Simulation summary

Compound  Space group  System  Theory  Remark  Result
K2PtS2  Immm  -  RPBE  doubtful: it includes the strain energy of another functional's geometry  E_form -0.82 eV/atom
WMoS4  P-6m2  Bi substituting for Mo, 1 in 4  hybrid DFT (HSE06)  doubtful: the step to a band edge, which was taken from another method's bands, may not hold here  calculated highest occupied to lowest unoccupied eigenvalue gap 0.000 eV
Ge1 Se6 Sn2  P-3m1, No. 164  Nb_Sn defect, 1 in 8  r2SCAN+D3(BJ)  -  ΔE_sub -1.04 eV
B2 Fe1 Ni1  Pmn21, No. 31  -  PET-OMat-S (machine-learned potential)  doubtful: it relaxed to a cell whose proportions differ from the given one's by over 8%  volume per atom 7.9 Å³/atom
(100) O1 Se1 Th1 surface  P4/nmm, No. 129  4.0 Å film  hybrid DFT (HSE06)  -  VBM depth below vacuum 6.63 eV
Ge2 Si21 Sn1  Cmm2, No. 35  -  DFT (PBE)  -  E_form 0.13 eV/atom
In5As4Sb  R3m  -  DFT (PBEsol)  -  volume per atom 29.5 Å³/atom
ordered BiBr0.5I2.5  -  nanosheet  HSE06@PBE  doubtful  VBM depth below vacuum 7.02 eV